Computed values

compound; theory; remark; transition-state electronic energy relative to the separated reactants (quartet path) [kJ/mol]
formation of CoH(OH)Cl2 from CoCl2 and H2O by gas-phase oxidative addition; PW6B95-D3(BJ) on a saddle from the learned potential OrbMol-v2; "not checked against measurements; DFT didn't confirm this saddle"; 239.0